Simulation summary

1. zinc-blende InP [F-43m], biaxially strained by -2.25% in the (110) plane: DFT (PBEsol) energy difference ΔE with respect to the unstrained lattice 10.53 meV per atom, avg. in-plane stress (+ = tension) -2.961 GPa
2. Y2GeS [R-3m]: r2SCAN meta-GGA (remark: without LO-TO splitting) highest phonon wavenumber at q = 0 (without LO–TO splitting) 244 1/cm
3. In3AlN3As [Pm]: HSE06 hybrid DFT theoretical Eg 0.0 eV
4. SrAgSn [P63/mmc], at the lattice parameters of BaAgSn: DFT (PBEsol) ρ0 × λ (∥ c) 18.74 10⁻¹⁶ Ω m²